formula & symmetry & case & expt. & functional & calculated bandgap energy [eV] \\
\hline
magnesium oxide & Fm-3m & (001) facet, d_slab = 12.6 Å & bulk MgO (Fm-3m): band gap = 7.7 eV (direct, optical) & HSE06 & 5.00 \\